First-principles data

CdZrN2 (P3m1) / Boltzmann equation in the hybrid HSE06 / κL,max/κL,min at 300 K (HSE06, BTE) 1.44 / lowest directional lattice thermal conductivity at 300 K from the Boltzmann transport equation with HSE06 6.09 W/mK / average frequency-normalised phonon broadening at 300 K at the HSE06 level 3.1 % / direction-averaged lattice thermal conductivity κ_lat at 300 K from the HSE06 phonon BTE 7.89 W/mK